Calculated properties

Task: estimate the SevenNet-l3i5 (machine-learned potential) result for a neutral antimony-site vacancy (V(Sb)) in Na2AgSbCl6 (R3, rhombohedral) (pure-element reservoirs, 40-atom supercell).
Answer: formation energy 2.61 eV

Q: What does DFT-LDA give for the (010) surface of Ge5Si3C2 (Imm2) (7.3 Å film)?
A: The density of states within about 0.2 eV of the Fermi level is 0.208 states/eV per atom.

Q: What does PBEsol+DMFT give for LiVSi2O6 pyroxene?
A: The largest lasting moment of a d shell in the paramagnet is 1.966 μB and the largest instantaneous moment of a d shell is 2.146 μB.

Q: What does r2SCAN meta-GGA give for CaPbGeO4 (Fdd2, orthorhombic)?
A: The hole mass (harmonic mean over directions) is 1.460 m_e and the highest zone-centre vibration of the computed cell is 754.0 cm⁻¹.

Q: What does rev-vdW-DF2 give for Pt3PdSe8 (R-3m, rhombohedral)?
A: The formation energy is -0.31 eV per atom.

Q: What does DFT (PBEsol) give for Li4SeO5(001) surface (C2/c, monoclinic) (15.5-Å-thick slab)?
A: The surface energy is 0.63 J/m².

Task: estimate the r2SCAN+D3(BJ) result for TaPtSe2Te2 (Pm, monoclinic) (remark: doubtful: the average over energy may be far from the value at the Fermi level itself, and can even change the other way).
Answer: density of states within about 0.2 eV of the Fermi level 0.514 states/eV per atom

Task: estimate the DFT (PBEsol) result for Pt4Cu5Ge(001) surface (P-1, triclinic) (11.5-Å-thick slab).
Answer: surface energy 2.05 J/m²

Q: What does DFT (PBEsol) give for a neutral Li-on-Ir antisite in LiIrF6 (R-3) (32-atom cell, from the pure elements)?
A: The formation energy is 5.12 eV.

Task: estimate the DFT (PBEsol) result for silver replacing magnesium (Ag(Mg)) in MgHfAl2 (P4/mmm, tetragonal) (substituted fraction x = 1/8) (remark: doubtful).
Answer: substitution energy -0.35 eV

Q: What does r2SCAN meta-GGA give for the (110) surface of Ag2Cu3Al8 (Cmmm) (6.8 Å film)?
A: The mean distance to the nearest neighbour is 2.490 Å, the distance between the film's outermost nuclei is 5.120 Å and the shortest distance between two atoms is 2.416 Å.

Task: estimate the r2SCAN meta-GGA result for BaIrGeO6(11-20) surface (P312, trigonal) (7.7-Å-thick slab) (remark: not the ground state; doubtful: differences from other cells or methods may come from unequal k-meshes, smearings or other settings).
Answer: largest spin moment on one atom 1.214 μB